Calculated properties

| Formula | Case | Method | Remark | Pair binding energy for Fermi level at the host's own trapped hole's level (energy cost of separating the pair) [eV] |
|---|---|---|---|---|
| m-HfO$_2$ | Y-W pair (YHf–WHf) | HSE | the host may rearrange around Y_Hf(+1) | 0.10 |